HSE06 run on monoclinic HfO2 in P21/c, vacancy of O, charge -2, spin 1, on the O site with 4 Hf at a mean 2.20 Å, about C1 symmetry, nucleus: Hf with 6 O at 2.05 to 2.29 Å, 3.3 Å from the atom with the most spin (remark: hardly checked against measurements for such a metal; the ground state is unsure; the orbital term is left out, and may be large; the isotropic part lacks core polarization) finished: principal component of A(¹⁷⁷Hf) with the smallest absolute value = -2.22 MHz, ¹⁷⁷Hf principal hyperfine coupling constant (middle by magnitude) = -5.26 MHz, principal component of A(¹⁷⁷Hf) with the largest absolute value = -8.34 MHz